Relaxed structures from a DFT study of Co substituting for Ni at the Σ5 (210)[001] symmetric tilt grain boundary in fluorite NiSi2

They can include metastable forms and reference structures, such as a clean host or a free molecule. Learned potentials proposed many of the starting structures, and made any amorphous part.

A periodic cell (CoNi83Si168), relaxed in r2SCAN with the first 42 atoms held:
252
Lattice="10.7722 0 0 5.3861 12.0437 0 0 0 25.7388" pbc="T T T"
Si 12.147 4.046 0.102
Si 4.014 4.057 0.12
Ni 2.696 5.966 0.09
Si 9.455 10.068 0.102
Si 12.093 10.079 0.12
Ni 10.775 11.988 0.09
Si 9.263 4.115 0.163
Si 6.57 10.136 0.163
Si 6.797 3.93 0.279
Si 14.876 9.952 0.279
Ni 10.621 0.058 0.409
Ni 7.928 6.08 0.409
Si 1.195 1.73 1.262
Si 4.316 1.717 1.298
Si 9.155 1.817 1.287
Si 12.395 7.739 1.298
Si 6.462 7.84 1.287
Si 9.274 7.751 1.262
Ni 6.696 1.787 1.36
Ni 4.003 7.809 1.36
Ni 10.716 3.628 1.915
Ni 8.023 9.65 1.915
Ni 5.268 3.761 1.99
Ni 13.347 9.783 1.99
Si 3.988 5.501 23.761
Si 6.817 5.533 23.784
Si 9.336 5.643 23.813
Si 12.13 5.596 23.805
Si 12.068 11.523 23.761
Si 9.437 11.618 23.805
Si 14.896 11.555 23.784
Si 6.643 11.665 23.813
Ni 5.478 3.757 24.126
Ni 10.667 3.772 24.136
Ni 7.974 9.794 24.136
Ni 13.557 9.779 24.126
Si 9.615 1.795 24.716
Si 6.922 7.817 24.716
Si 6.573 1.77 24.83
Si 3.88 7.792 24.83
Si 2.765 2.062 25.245
Si 10.844 8.084 25.245
Si 12.138 5.445 2.307
Si 3.983 5.642 2.292
Si 9.445 11.467 2.307
Si 12.062 11.664 2.291
Si 6.719 5.474 2.425
Si 9.371 5.473 2.36
Si 6.678 11.496 2.358
Si 14.798 11.497 2.423
Ni 2.699 1.211 3.014
Ni 10.778 7.232 3.015
Ni 8.15 1.22 3.222
Ni 5.457 7.241 3.223
Si 6.714 2.996 3.599
Si 12.111 3.011 3.649
Si 9.418 9.032 3.648
Si 14.793 9.018 3.599
Si 4.007 3.032 3.693
Si 9.45 3.019 3.737
Si 6.758 9.041 3.737
Si 12.087 9.053 3.693
Ni 2.654 4.87 4.146
Ni 10.733 10.891 4.146
Ni 8.101 4.843 4.2
Ni 5.408 10.866 4.196
Si 1.383 0.59 4.837
Si 4.022 0.611 4.833
Si 9.462 6.612 4.838
Si 12.101 6.633 4.834
Si 6.725 0.583 4.877
Si 9.461 0.581 4.904
Si 4.033 6.605 4.878
Si 6.768 6.602 4.906
Ni 5.375 2.388 5.487
Ni 10.832 2.384 5.504
Ni 8.14 8.405 5.504
Ni 13.454 8.408 5.487
Si 4.024 4.221 5.99
Si 6.741 4.189 5.999
Si 9.451 4.205 6.011
Si 12.146 4.227 6.003
Si 6.758 10.228 6.006
Si 9.454 10.248 6.003
Si 12.104 10.243 5.989
Si 14.82 10.212 5.995
Ni 10.792 5.997 6.643
Ni 8.099 12.019 6.642
Ni 5.386 5.968 6.676
Ni 13.464 11.99 6.673
Si 9.442 1.736 7.253
Si 1.376 1.759 7.274
Si 4.059 1.774 7.293
Si 6.735 1.757 7.279
Si 4.041 7.779 7.28
Si 6.75 7.759 7.253
Si 9.456 7.782 7.274
Si 12.139 7.794 7.295
Ni 2.706 3.605 7.776
Ni 8.106 3.574 7.76
Ni 5.412 9.598 7.752
Ni 10.788 9.627 7.776
Si 9.45 5.365 8.432
Si 12.126 5.383 8.443
Si 6.759 11.386 8.431
Si 9.436 11.406 8.44
Si 6.733 5.327 8.473
Si 4.075 5.35 8.505
Si 14.81 11.347 8.469
Si 12.155 11.373 8.503
Ni 10.781 1.098 9.04
Ni 8.089 7.123 9.042
Ni 5.405 1.125 9.081
Ni 13.484 7.145 9.086
Si 9.456 2.925 9.545
Si 6.766 8.957 9.535
Si 6.775 2.94 9.643
Si 1.336 2.968 9.561
Si 4.04 2.976 9.643
Si 4.083 8.964 9.636
Si 9.42 8.991 9.562
Si 12.12 8.997 9.646
Ni 10.779 4.757 10.242
Ni 8.095 10.783 10.24
Ni 5.426 4.717 10.271
Ni 13.506 10.737 10.269
Si 6.724 0.427 10.94
Si 1.267 0.489 10.923
Si 4.094 0.527 10.895
Si 4.036 6.459 10.944
Si 9.347 6.515 10.921
Si 12.171 6.545 10.897
Si 9.518 0.376 10.959
Si 6.825 6.4 10.963
Ni 8.186 2.249 11.27
Ni 2.603 2.268 11.258
Ni 5.5 8.278 11.251
Ni 10.685 8.289 11.263
Si 9.237 4.225 11.847
Si 6.582 10.238 11.861
Si 12.276 4.253 11.96
Si 9.585 10.273 11.959
Si 5.305 3.965 12.381
Si 13.425 9.974 12.381
Ni 5.378 0.057 12.964
Si 9.585 1.914 13.037
Si 4.064 1.969 12.994
Si 6.699 1.982 12.971
Ni 13.464 6.077 12.959
Si 6.861 7.928 13.048
Si 4.041 7.993 12.983
Si 12.159 7.987 12.995
Si 1.281 2.091 13.146
Si 9.349 8.109 13.148
Ni 8.22 5.973 13.239
Ni 5.524 11.993 13.232
Si 6.879 4.312 14.134
Si 14.985 10.293 14.149
Si 9.685 4.211 14.156
Ni 12.151 4.233 14.226
Si 3.759 4.319 14.178
Si 6.927 10.207 14.192
Ni 9.454 10.248 14.224
Si 11.842 10.32 14.155
Ni 8.129 2.399 14.783
Co 5.435 8.401 14.792
Ni 2.805 2.258 14.858
Ni 10.885 8.276 14.855
Si 4.094 0.379 15.155
Si 9.474 0.542 15.217
Si 6.708 0.577 15.172
Si 12.185 6.403 15.155
Si 4.047 6.616 15.204
Si 1.352 0.542 15.282
Si 6.761 6.588 15.252
Si 9.426 6.567 15.285
Ni 5.379 4.795 15.893
Ni 13.45 10.838 15.878
Ni 10.697 4.803 16.085
Ni 8.009 10.828 16.081
Si 1.361 3.026 16.465
Si 6.738 3.005 16.52
Si 4.047 9.019 16.497
Si 9.436 9.046 16.462
Si 4.067 2.983 16.562
Si 9.398 3.001 16.604
Si 6.702 9.009 16.586
Si 12.154 9.008 16.554
Ni 5.422 1.148 17.014
Ni 13.488 7.166 17.024
Ni 10.746 1.173 17.059
Ni 8.069 7.194 17.077
Si 4.053 5.41 17.7
Si 6.698 5.43 17.705
Si 12.117 5.434 17.746
Si 12.134 11.431 17.699
Si 14.772 11.444 17.696
Si 9.43 11.456 17.739
Si 9.396 5.437 17.776
Si 6.697 11.456 17.765
Ni 10.783 9.654 18.349
Ni 2.699 3.633 18.354
Ni 8.021 3.635 18.372
Ni 5.325 9.657 18.364
Si 1.334 1.827 18.859
Si 4.053 1.799 18.852
Si 6.704 1.792 18.867
Si 9.402 1.812 18.873
Si 4.009 7.819 18.863
Si 6.708 7.841 18.871
Si 12.129 7.819 18.857
Si 9.421 7.851 18.867
Ni 8.06 0.024 19.507
Ni 2.693 0.052 19.537
Ni 5.365 6.049 19.508
Ni 10.774 6.071 19.549
Si 6.703 4.263 20.137
Si 9.409 4.283 20.119
Si 12.119 4.264 20.147
Si 6.714 10.305 20.113
Si 9.426 10.288 20.142
Si 14.784 10.283 20.134
Si 4.018 4.25 20.158
Si 12.098 10.271 20.156
Ni 5.371 2.416 20.639
Ni 10.746 2.447 20.624
Ni 13.45 8.44 20.64
Ni 8.053 8.472 20.624
Si 6.727 0.641 21.307
Si 1.349 0.696 21.332
Si 9.4 0.657 21.296
Si 4.033 6.664 21.307
Si 6.707 6.682 21.295
Si 9.425 6.72 21.335
Si 4.003 0.672 21.365
Si 12.086 6.695 21.369
Ni 8.07 4.923 21.902
Ni 5.379 10.945 21.9
Ni 10.756 10.924 21.947
Ni 2.678 4.901 21.95
Si 6.741 3.055 22.424
Si 9.397 3.096 22.409
Si 6.704 9.119 22.409
Si 14.821 9.078 22.424
Si 4.042 3.049 22.508
Si 12.077 3.084 22.506
Si 9.384 9.108 22.506
Si 12.12 9.072 22.508
Ni 2.654 1.309 23.135
Ni 8.07 1.268 23.11
Ni 5.377 7.29 23.11
Ni 10.733 7.332 23.135

A periodic cell (CoNi83Si168), relaxed in r2SCAN with the first 42 atoms held:
252
Lattice="10.7722 0 0 5.3861 12.0437 0 0 0 25.7388" pbc="T T T"
Si 12.147 4.046 0.102
Si 4.014 4.057 0.12
Ni 2.696 5.966 0.09
Si 9.455 10.068 0.102
Si 12.093 10.079 0.12
Ni 10.775 11.988 0.09
Si 9.263 4.115 0.163
Si 6.57 10.136 0.163
Si 6.797 3.93 0.279
Si 14.876 9.952 0.279
Ni 10.621 0.058 0.409
Ni 7.928 6.08 0.409
Si 1.195 1.73 1.262
Si 4.316 1.717 1.298
Si 9.155 1.817 1.287
Si 12.395 7.739 1.298
Si 6.462 7.84 1.287
Si 9.274 7.751 1.262
Ni 6.696 1.787 1.36
Ni 4.003 7.809 1.36
Ni 10.716 3.628 1.915
Ni 8.023 9.65 1.915
Ni 5.268 3.761 1.99
Ni 13.347 9.783 1.99
Si 3.988 5.501 23.761
Si 6.817 5.533 23.784
Si 9.336 5.643 23.813
Si 12.13 5.596 23.805
Si 12.068 11.523 23.761
Si 9.437 11.618 23.805
Si 14.896 11.555 23.784
Si 6.643 11.665 23.813
Ni 5.478 3.757 24.126
Ni 10.667 3.772 24.136
Ni 7.974 9.794 24.136
Ni 13.557 9.779 24.126
Si 9.615 1.795 24.716
Si 6.922 7.817 24.716
Si 6.573 1.77 24.83
Si 3.88 7.792 24.83
Si 2.765 2.062 25.245
Si 10.844 8.084 25.245
Si 12.138 5.445 2.308
Si 3.983 5.641 2.292
Si 9.445 11.467 2.308
Si 12.062 11.664 2.292
Si 6.719 5.474 2.424
Si 9.371 5.473 2.36
Si 6.677 11.495 2.36
Si 14.799 11.496 2.425
Ni 2.697 1.21 3.014
Ni 10.778 7.233 3.011
Ni 8.152 1.219 3.223
Ni 5.457 7.241 3.223
Si 6.714 2.994 3.598
Si 9.418 9.03 3.648
Si 14.793 9.017 3.599
Si 4.006 3.03 3.692
Si 9.451 3.019 3.74
Si 12.111 3.01 3.651
Si 6.758 9.04 3.737
Si 12.086 9.051 3.692
Ni 2.654 4.868 4.147
Ni 10.733 10.89 4.146
Ni 8.1 4.842 4.2
Ni 5.407 10.864 4.201
Si 1.382 0.59 4.84
Si 4.02 0.609 4.832
Si 9.462 6.611 4.833
Si 12.1 6.632 4.829
Si 6.727 0.581 4.877
Si 9.462 0.581 4.908
Si 4.032 6.604 4.878
Si 6.769 6.601 4.905
Ni 5.374 2.381 5.48
Ni 10.833 2.383 5.507
Ni 8.14 8.404 5.505
Ni 13.453 8.407 5.486
Si 4.027 4.218 5.986
Si 6.736 4.186 5.995
Si 9.45 4.204 6.016
Si 12.148 4.226 6.01
Si 6.759 10.225 6.011
Si 9.453 10.246 6.003
Si 12.103 10.24 5.989
Si 14.818 10.21 5.999
Ni 10.791 5.995 6.632
Ni 8.098 12.019 6.643
Ni 5.385 5.967 6.673
Ni 13.464 11.989 6.675
Si 9.441 1.74 7.258
Si 1.376 1.765 7.281
Si 4.062 1.77 7.292
Si 6.73 1.753 7.276
Si 4.042 7.777 7.277
Si 6.747 7.757 7.252
Si 9.455 7.771 7.274
Si 12.137 7.784 7.292
Ni 2.717 3.601 7.77
Ni 8.095 3.569 7.751
Ni 5.412 9.595 7.757
Ni 10.785 9.62 7.775
Si 9.46 5.357 8.438
Si 12.113 5.373 8.45
Si 6.755 11.386 8.429
Si 9.431 11.4 8.441
Si 4.071 5.348 8.5
Si 6.737 5.324 8.467
Si 14.813 11.347 8.468
Si 12.155 11.365 8.501
Ni 10.779 1.103 9.038
Ni 8.084 7.121 9.036
Ni 5.405 1.118 9.082
Ni 13.485 7.143 9.076
Si 9.461 2.949 9.546
Si 6.76 8.945 9.542
Si 6.782 2.935 9.638
Si 4.035 2.972 9.639
Si 12.104 2.993 9.568
Si 4.086 8.951 9.642
Si 9.414 8.984 9.56
Si 12.121 8.988 9.639
Co 10.775 4.758 10.22
Ni 8.084 10.774 10.239
Ni 5.429 4.711 10.263
Ni 13.508 10.727 10.264
Si 6.723 0.416 10.938
Si 9.514 0.378 10.94
Si 1.264 0.49 10.912
Si 4.094 0.514 10.893
Si 4.021 6.438 10.932
Si 9.382 6.505 10.893
Si 12.139 6.532 10.87
Si 6.848 6.38 10.964
Ni 8.182 2.235 11.265
Ni 2.61 2.253 11.256
Ni 5.499 8.254 11.269
Ni 10.685 8.307 11.258
Si 9.291 4.197 11.827
Si 6.538 10.246 11.844
Si 12.23 4.24 11.937
Si 9.584 10.278 11.96
Si 5.304 3.953 12.37
Si 13.383 9.971 12.371
Ni 13.453 6.059 12.938
Ni 5.387 0.055 12.975
Si 9.582 1.91 13.028
Si 4.067 1.958 12.992
Si 6.703 1.973 12.966
Si 6.904 7.924 13.032
Si 4.005 7.985 12.964
Si 12.146 7.969 12.981
Si 1.291 2.084 13.141
Si 9.358 8.101 13.134
Ni 8.235 5.94 13.199
Ni 5.53 11.996 13.263
Si 6.884 4.294 14.117
Si 7.002 10.226 14.148
Si 14.962 10.313 14.119
Si 9.678 4.205 14.154
Ni 12.147 4.227 14.218
Si 3.754 4.301 14.161
Ni 9.461 10.25 14.227
Si 11.841 10.315 14.164
Ni 8.133 2.394 14.781
Ni 10.884 8.269 14.849
Ni 5.441 8.413 14.775
Ni 2.807 2.256 14.857
Si 4.095 0.377 15.159
Si 9.475 0.547 15.224
Si 6.713 0.573 15.17
Si 12.174 6.393 15.15
Si 4.016 6.595 15.168
Si 6.789 6.567 15.214
Si 1.357 0.543 15.288
Si 9.429 6.561 15.274
Ni 5.38 4.811 15.874
Ni 13.458 10.829 15.878
Ni 10.695 4.8 16.084
Ni 8.005 10.82 16.085
Si 1.361 3.025 16.461
Si 6.737 3.011 16.512
Si 4.047 9.031 16.51
Si 9.445 9.044 16.46
Si 4.072 2.99 16.555
Si 9.399 3 16.603
Si 6.703 9.021 16.601
Si 12.145 9.008 16.553
Ni 5.424 1.151 17.009
Ni 13.501 7.173 17.006
Ni 10.749 1.175 17.063
Ni 8.056 7.196 17.056
Si 4.057 5.412 17.695
Si 6.694 5.43 17.701
Si 12.122 5.439 17.737
Si 12.136 11.432 17.696
Si 9.431 11.459 17.739
Si 14.773 11.451 17.701
Si 9.39 5.44 17.77
Si 6.697 11.461 17.769
Ni 2.704 3.636 18.348
Ni 10.783 9.657 18.349
Ni 8.017 3.637 18.368
Ni 5.324 9.659 18.368
Si 12.135 7.823 18.849
Si 1.337 1.833 18.86
Si 4.055 1.802 18.851
Si 6.703 1.795 18.866
Si 9.401 1.817 18.874
Si 4.009 7.816 18.865
Si 6.708 7.838 18.871
Si 9.415 7.854 18.857
Ni 8.059 0.026 19.507
Ni 2.695 0.056 19.537
Ni 5.365 6.049 19.507
Ni 10.774 6.078 19.537
Si 6.703 4.264 20.136
Si 9.41 4.287 20.114
Si 12.119 4.268 20.142
Si 6.716 10.309 20.114
Si 9.426 10.29 20.142
Si 14.782 10.285 20.136
Si 4.018 4.251 20.157
Si 12.097 10.272 20.157
Ni 5.37 2.418 20.639
Ni 10.746 2.451 20.622
Ni 13.449 8.44 20.639
Ni 8.053 8.472 20.621
Si 6.726 0.642 21.306
Si 1.349 0.699 21.332
Si 9.4 0.66 21.295
Si 4.033 6.664 21.306
Si 6.707 6.682 21.295
Si 9.428 6.721 21.332
Si 4.004 0.674 21.366
Si 12.083 6.696 21.366
Ni 2.676 4.902 21.948
Ni 8.072 4.925 21.899
Ni 5.379 10.947 21.9
Ni 10.755 10.924 21.948
Si 6.742 3.056 22.424
Si 9.397 3.097 22.408
Si 6.704 9.119 22.408
Si 14.821 9.078 22.424
Si 4.041 3.05 22.508
Si 12.077 3.086 22.505
Si 9.384 9.107 22.505
Si 12.12 9.071 22.508
Ni 2.653 1.31 23.135
Ni 8.07 1.268 23.109
Ni 5.377 7.29 23.11
Ni 10.732 7.331 23.135

A periodic cell (CoNi83Si168), relaxed in r2SCAN with the first 42 atoms held:
252
Lattice="10.7722 0 0 5.3861 12.0437 0 0 0 25.7388" pbc="T T T"
Si 12.147 4.046 0.102
Si 4.014 4.057 0.12
Ni 2.696 5.966 0.09
Si 9.455 10.068 0.102
Si 12.093 10.079 0.12
Ni 10.775 11.988 0.09
Si 9.263 4.115 0.163
Si 6.57 10.136 0.163
Si 6.797 3.93 0.279
Si 14.876 9.952 0.279
Ni 10.621 0.058 0.409
Ni 7.928 6.08 0.409
Si 1.195 1.73 1.262
Si 4.316 1.717 1.298
Si 9.155 1.817 1.287
Si 12.395 7.739 1.298
Si 6.462 7.84 1.287
Si 9.274 7.751 1.262
Ni 6.696 1.787 1.36
Ni 4.003 7.809 1.36
Ni 10.716 3.628 1.915
Ni 8.023 9.65 1.915
Ni 5.268 3.761 1.99
Ni 13.347 9.783 1.99
Si 3.988 5.501 23.761
Si 6.817 5.533 23.784
Si 9.336 5.643 23.813
Si 12.13 5.596 23.805
Si 12.068 11.523 23.761
Si 9.437 11.618 23.805
Si 14.896 11.555 23.784
Si 6.643 11.665 23.813
Ni 5.478 3.757 24.126
Ni 10.667 3.772 24.136
Ni 7.974 9.794 24.136
Ni 13.557 9.779 24.126
Si 9.615 1.795 24.716
Si 6.922 7.817 24.716
Si 6.573 1.77 24.83
Si 3.88 7.792 24.83
Si 2.765 2.062 25.245
Si 10.844 8.084 25.245
Si 12.138 5.445 2.307
Si 3.983 5.641 2.291
Si 9.445 11.466 2.307
Si 12.062 11.663 2.291
Si 6.719 5.474 2.424
Si 9.371 5.472 2.36
Si 6.677 11.494 2.36
Si 14.799 11.495 2.425
Ni 2.699 1.209 3.015
Ni 10.778 7.232 3.015
Ni 8.15 1.218 3.223
Ni 5.457 7.24 3.221
Si 6.713 2.994 3.599
Si 12.111 3.009 3.648
Si 9.418 9.031 3.648
Si 14.792 9.015 3.599
Si 4.008 3.029 3.693
Si 9.451 3.017 3.737
Si 6.758 9.039 3.737
Si 12.087 9.051 3.693
Ni 2.654 4.867 4.144
Ni 10.733 10.889 4.146
Ni 8.101 4.841 4.199
Ni 5.407 10.862 4.201
Si 1.383 0.587 4.838
Si 4.021 0.608 4.834
Si 9.462 6.609 4.837
Si 12.101 6.63 4.833
Si 6.726 0.58 4.878
Si 9.46 0.577 4.905
Si 4.032 6.603 4.876
Si 6.768 6.601 4.903
Ni 5.375 2.383 5.487
Ni 10.833 2.38 5.502
Ni 8.14 8.403 5.503
Ni 13.454 8.405 5.488
Si 4.023 4.218 5.988
Si 6.741 4.185 5.997
Si 9.451 4.2 6.009
Si 12.146 4.223 6.001
Si 6.757 10.222 6.012
Si 9.454 10.245 6.003
Si 12.103 10.239 5.989
Si 14.82 10.207 6
Ni 10.792 5.992 6.641
Ni 8.098 12.014 6.643
Ni 5.384 5.965 6.67
Ni 13.464 11.985 6.675
Si 9.443 1.731 7.251
Si 1.374 1.754 7.272
Si 4.059 1.767 7.294
Si 6.734 1.751 7.28
Si 4.04 7.773 7.28
Si 6.748 7.754 7.251
Si 9.456 7.778 7.271
Si 12.139 7.79 7.295
Ni 2.705 3.599 7.774
Ni 8.107 3.568 7.758
Ni 5.412 9.59 7.762
Ni 10.787 9.622 7.776
Si 9.452 5.359 8.43
Si 12.125 5.377 8.443
Si 6.758 11.38 8.433
Si 9.432 11.399 8.443
Si 4.074 5.346 8.497
Si 6.733 5.322 8.462
Si 14.81 11.341 8.472
Si 12.155 11.366 8.505
Ni 10.78 1.094 9.038
Ni 8.089 7.117 9.034
Ni 5.405 1.116 9.084
Ni 13.483 7.138 9.085
Si 9.456 2.923 9.544
Si 6.762 8.941 9.547
Si 6.776 2.933 9.64
Si 1.336 2.965 9.56
Si 4.039 2.968 9.64
Si 4.084 8.952 9.647
Si 9.419 8.984 9.562
Si 12.117 8.989 9.644
Ni 10.781 4.753 10.245
Ni 8.09 10.771 10.244
Ni 5.426 4.71 10.256
Ni 13.506 10.728 10.272
Si 6.726 0.423 10.942
Si 1.266 0.485 10.92
Si 4.091 0.518 10.898
Si 4.033 6.442 10.941
Si 6.824 6.393 10.947
Si 9.342 6.508 10.919
Si 12.176 6.537 10.9
Si 9.516 0.374 10.953
Ni 8.187 2.246 11.268
Ni 2.603 2.263 11.257
Ni 5.496 8.261 11.277
Ni 10.684 8.28 11.264
Si 9.235 4.223 11.852
Si 6.549 10.239 11.851
Si 12.276 4.248 11.966
Si 9.584 10.27 11.965
Si 5.304 3.957 12.362
Si 13.391 9.968 12.379
Ni 5.385 0.058 12.967
Si 9.587 1.915 13.036
Si 4.065 1.969 12.994
Si 6.703 1.987 12.971
Ni 13.478 6.06 12.976
Si 6.894 7.91 13.05
Si 4.015 7.981 12.986
Si 12.153 7.971 12.998
Si 1.286 2.089 13.149
Si 9.355 8.102 13.151
Ni 5.53 11.993 13.243
Ni 8.217 5.945 13.274
Si 14.964 10.32 14.126
Si 9.683 4.203 14.165
Ni 12.163 4.229 14.234
Si 3.801 4.292 14.201
Si 6.838 4.293 14.152
Si 6.997 10.227 14.156
Ni 9.463 10.252 14.23
Si 11.84 10.323 14.168
Ni 8.135 2.393 14.784
Ni 5.444 8.435 14.787
Ni 2.806 2.248 14.86
Ni 10.887 8.271 14.858
Si 4.097 0.381 15.162
Si 9.476 0.549 15.224
Si 6.713 0.583 15.176
Si 12.188 6.397 15.16
Si 4.05 6.593 15.213
Si 6.761 6.563 15.25
Si 1.354 0.541 15.287
Si 9.426 6.563 15.293
Co 5.381 4.819 15.904
Ni 13.456 10.834 15.88
Ni 10.702 4.803 16.09
Ni 8.008 10.822 16.088
Si 1.371 3.027 16.466
Si 6.727 3.038 16.514
Si 4.043 9.034 16.515
Si 9.447 9.048 16.467
Si 4.081 3.014 16.553
Si 9.393 3.005 16.605
Si 6.71 9.022 16.607
Si 12.143 9.018 16.56
Ni 5.423 1.153 17.01
Ni 13.491 7.187 17.019
Ni 10.748 1.178 17.061
Ni 8.064 7.207 17.072
Si 4.061 5.41 17.685
Si 6.691 5.425 17.692
Si 12.131 5.441 17.743
Si 12.134 11.437 17.698
Si 9.432 11.464 17.741
Si 14.773 11.453 17.702
Si 9.384 5.441 17.772
Si 6.698 11.464 17.77
Ni 2.694 3.635 18.357
Ni 8.03 3.635 18.378
Ni 5.325 9.66 18.37
Ni 10.782 9.664 18.356
Si 4.055 1.809 18.843
Si 1.333 1.835 18.862
Si 6.704 1.802 18.86
Si 9.406 1.817 18.877
Si 4.011 7.813 18.866
Si 6.707 7.834 18.874
Si 12.13 7.828 18.856
Si 9.42 7.858 18.865
Ni 8.059 0.03 19.507
Ni 2.694 0.059 19.537
Ni 5.366 6.051 19.511
Ni 10.774 6.078 19.539
Si 6.703 4.266 20.129
Si 9.415 4.286 20.12
Si 12.116 4.267 20.146
Si 6.717 10.31 20.115
Si 9.424 10.293 20.144
Si 14.782 10.286 20.136
Si 4.019 4.254 20.15
Si 12.1 10.275 20.158
Ni 5.371 2.42 20.637
Ni 10.747 2.447 20.631
Ni 13.451 8.441 20.64
Ni 8.052 8.474 20.624
Si 6.726 0.644 21.305
Si 1.35 0.699 21.334
Si 9.399 0.66 21.297
Si 4.035 6.665 21.308
Si 6.706 6.683 21.297
Si 9.427 6.722 21.332
Si 4.005 0.676 21.364
Si 12.085 6.696 21.366
Ni 2.677 4.903 21.947
Ni 8.071 4.926 21.899
Ni 5.379 10.947 21.9
Ni 10.756 10.925 21.948
Si 6.741 3.058 22.422
Si 9.395 3.098 22.41
Si 6.703 9.118 22.409
Si 14.822 9.077 22.425
Si 4.042 3.051 22.505
Si 12.08 3.086 22.507
Si 9.385 9.108 22.506
Si 12.12 9.072 22.508
Ni 2.655 1.309 23.135
Ni 8.068 1.268 23.11
Ni 5.377 7.29 23.113
Ni 10.733 7.332 23.134
